crystal; case; functional; remark; intrinsic Ec from the steepest slope of the path (forward) [MV/cm]; intrinsic switching field from the maximum slope of the energy path, backward [MV/cm]
wurtzite AlN co-doped with Mg (8.33% of cation sites) and Ti (8.33% of cation sites); biaxially strained (+2%) (0001) film, single Al40Mg4Ti4N48 SQS, coherent polarization reversal through the layered hexagonal phase; DFT-PBEsol; "the same calculation in r2SCAN+rVV10 missed its lab check; real films switch at far lower fields"; 17.5; 16.5
La,Ta-codoped polar orthorhombic Hf0.5Zr0.5O2 (Pca2₁) with 6.25% La and 6.25% Ta on the cation sites; (001)-oriented film at 0% epitaxial strain, biaxial, one Hf14Zr14La2Ta2O64 special quasirandom structure, uniform switching through the t-phase; DFT-r2SCAN; "the same calculation in r2SCAN+rVV10 missed its lab check; probably an upper bound; real films switch at far lower fields"; 9.8; 10.0
wurtzite AlN co-doped with Be (16.7% of cation sites) and Zr (16.7% of cation sites); fully relaxed, one Al32Be8Zr8N48 SQS, uniform switching through the layered hexagonal (P6_3/mmc) structure; DFT-r2SCAN; "the same calculation in r2SCAN+rVV10 missed its lab check; real films switch at far lower fields"; 19.8; 19.6
polar Pca2₁ HfO2 containing Lu on 6.25% of cation sites together with compensating O-site vacancies on 1.56% of O sites; (111)-oriented film at -2% epitaxial strain, biaxial, one Hf30Lu2O63 special quasirandom structure, uniform switching through the t-phase; DFT-r2SCAN; "the same calculation in r2SCAN+rVV10 missed its lab check; real films switch at far lower fields"; 12.7; 11.5
polar Pca2₁ HfO2 containing Ho on 12.5% of cation sites together with compensating O-site vacancies on 3.12% of O sites; zero pressure, single Hf28Ho4O62 SQS realization, uniform (no nucleation or domain walls) switching through the tetragonal phase; DFT-PBEsol; "the same calculation in r2SCAN+rVV10 missed its lab check; real films switch at far lower fields"; 9.1; 2.8
wurtzite AlN co-doped with Zn (16.7% of cation sites) and Zr (16.7% of cation sites); biaxially strained (+1%) (0001) film, single Al32Zn8Zr8N48 SQS, coherent polarization reversal through the layered hexagonal phase; DFT-r2SCAN; "the same calculation in r2SCAN+rVV10 missed its lab check; real films switch at far lower fields"; 23.7; 23.4
polar Pca2₁ HfO2 containing Er on 6.25% of cation sites together with compensating O-site vacancies on 1.56% of O sites; (001)-oriented film at 0% epitaxial strain, biaxial, one Hf30Er2O63 special quasirandom structure, uniform switching through the t-phase; r2SCAN+rVV10; "this method missed its lab check; the tetragonal structure is no minimum here, so the path may pass by others; real films switch at far lower fields"; 14.9; 13.4
w-GaN:Lu with Lu at 33.3% of cation sites; biaxially strained (+3%) (0001) film, single Ga32Lu16N48 SQS, coherent polarization reversal through the layered hexagonal phase; r2SCAN+rVV10; "this method missed its lab check; real films switch at far lower fields"; 19.5; 19.5
wurtzite GaN co-doped with Li (4.17% of cation sites) and Ti (8.33% of cation sites); fully relaxed, one Ga42Ti4Li2N48 SQS, uniform switching through the layered hexagonal (P6_3/mmc) structure; r2SCAN+rVV10; "this method missed its lab check; real films switch at far lower fields"; 34.6; 34.1
polar orthorhombic (Pca21) HfO2 with Ca on 6.25% of the cation sites and compensating vacancies on 3.12% of the O sites; (001) film at -2% biaxial strain, one quasi-random Hf30Ca2O62 cell, uniform polarization reversal through the tetragonal structure; r2SCAN+rVV10; "this method missed its lab check; real films switch at far lower fields"; 12.0; 4.3
polar Pca2₁ HfO2 containing Li on 6.25% of cation sites together with compensating O-site vacancies on 4.69% of O sites; fully relaxed, one Hf30Li2O61 SQS, uniform shift-across (SA) switching path through Pbcm, O passing through the cation planes; DFT-PBEsol; "the same calculation in r2SCAN+rVV10 missed its lab check; real films switch at far lower fields"; 22.1; 17.9
wurtzite polymorph of Zn0.67Mg0.33O with Se substituting for 4.17 of every 100 anions; fully relaxed, one Zn32Mg16O46Se2 SQS, uniform switching through the layered hexagonal (P6_3/mmc) structure; DFT (LDA); "the same calculation in r2SCAN+rVV10 missed its lab check; real films switch at far lower fields"; 12.7; 11.7
ferroelectric Pca21-phase HfO2 with uncompensated V_O (3.12% of O sites); Hf32O62 supercell of a (111) film at +2% biaxial strain, uniform switching path where polar and spacer layers trade places in function; DFT-r2SCAN; "the same calculation in r2SCAN+rVV10 missed its lab check; another path to the same state is lower; real films switch at far lower fields"; 12.8; 10.2
ZrO2:(La,F) in the polar Pca2₁ phase, 6.25% cation-site La and 3.12% anion-site F; no applied stress, Zr30La2O62F2 quasirandom supercell (one configuration), homogeneous reversal via polar-spacer layer interchange; DFT-r2SCAN; "the same calculation in r2SCAN+rVV10 missed its lab check; real films switch at far lower fields"; 8.4; 4.2
wurtzite AlN:Mg (18.8% of cation sites) with compensating N vacancies (6.25% of N sites); fully relaxed, one Al39Mg9N45 SQS, uniform switching through the layered hexagonal (P6_3/mmc) structure; r2SCAN+rVV10; "this method missed its lab check; real films switch at far lower fields"; 17.5; 17.9
w-BeO:Zn with Zn at 50% of cation sites; fully relaxed, one Be24Zn24O48 SQS, uniform switching through the layered hexagonal (P6_3/mmc) structure; DFT (LDA); "the same calculation in r2SCAN+rVV10 missed its lab check; real films switch at far lower fields"; 34.6; 35.3
Sc,P-codoped polar orthorhombic Hf0.5Zr0.5O2 (Pca2₁) with 3.12% Sc and 3.12% P on the cation sites; zero pressure, single Hf15Zr15ScPO64 SQS realization, uniform (no nucleation or domain walls) switching through the tetragonal phase; r2SCAN+rVV10; "this method missed its lab check; the tetragonal structure is distorted; real films switch at far lower fields"; 49.5; 30.0
polar orthorhombic (Pca21) ZrO2 with Zn on 3.12% of the cation sites and compensating vacancies on 1.56% of the O sites; (111) film at 0% biaxial strain, one quasi-random Zr31ZnO63 cell, uniform polarization reversal with the polar and spacer layers swapping roles; DFT-PBEsol; "the same calculation in r2SCAN+rVV10 missed its lab check; real films switch at far lower fields"; 8.8; 6.6
Hf0.5Zr0.5O2, polar orthorhombic phase (Pca21); (101) thin film, in-plane biaxial strain -1%, one Hf16Zr16O64 quasirandom supercell, homogeneous ferroelectric switching along the Pbcm path in which O²⁻ penetrates the cation planes; DFT-PBEsol; "the same calculation in r2SCAN+rVV10 missed its lab check; real films switch at far lower fields"; 15.5; 15.6
polar Pca2₁ HfO2 containing Sr on 6.25% of cation sites together with compensating O-site vacancies on 3.12% of O sites; biaxially strained (-2%) (111) film, single Hf30Sr2O62 SQS, coherent polarization reversal by exchange of the polar and nonpolar spacer layers; DFT-PBEsol; "the same calculation in r2SCAN+rVV10 missed its lab check; real films switch at far lower fields"; 6.9; 3.9
polar orthorhombic (Pca21) ZrO2 with N on 3.12% of the anion sites and compensating vacancies on 1.56% of the O sites; (001) film at 0% biaxial strain, Zr32O61N2 cell, uniform polarization reversal with oxygen crossing the cation planes, through Pbcm; DFT-r2SCAN; "the same calculation in r2SCAN+rVV10 missed its lab check; real films switch at far lower fields"; 16.2; 15.3
wurtzite AlN co-doped with In (12.5% of cation sites) and Gd (12.5% of cation sites); fully relaxed, one Al36In6Gd6N48 SQS, uniform switching through the layered hexagonal (P6_3/mmc) structure; DFT (LDA); "the same calculation in r2SCAN+rVV10 missed its lab check; real films switch at far lower fields"; 27.3; 27.1
polar Pca2₁ HfO2 containing Y on 12.5% of cation sites together with compensating O-site vacancies on 3.12% of O sites; (001) thin film, in-plane biaxial strain -2%, one Hf28Y4O62 quasirandom supercell, homogeneous ferroelectric switching along the Pbcm path in which O²⁻ penetrates the cation planes; DFT-PBEsol; "the same calculation in r2SCAN+rVV10 missed its lab check; real films switch at far lower fields"; 21.9; 18.0
polar Pca2₁ Hf0.5Zr0.5O2 containing Eu on 6.25% of cation sites together with compensating O-site vacancies on 1.56% of O sites; fully relaxed, one Hf15Zr15Eu2O63 SQS, uniform shift-across (SA) switching path through Pbcm, O passing through the cation planes; r2SCAN+rVV10; "this method missed its lab check; real films switch at far lower fields"; 16.8; 15.8